When InGa3Al3Sb7 [R3m] is calculated with DFT-PBEsol (remark: without LO-TO splitting), the top optical phonon is 322 cm-1.